## CpRh(C4H6) + HI gas-phase protolysis to Rh(CH₂CHCHCH₂)I + CpH
ωB97X-D3(BJ) results
new Rh–I bond length in the first product: 2.53 Å
MBO of the newly formed Rh–I bond in product 1: 0.95
Hirshfeld atomic charge of rhodium in product 1: 0.28 e
H-C bond length in the second product (bond formed by the reaction): 1.11 Å
Mayer bond order of the second product's new hydrogen–carbon bond: 0.92